Simulation summary

[DFT-HSE06] Si2GeSn [R3m], (11-20) surface, 6.1 Å film, hydrogen-capped: calculated Eg (direct) = 2.135 eV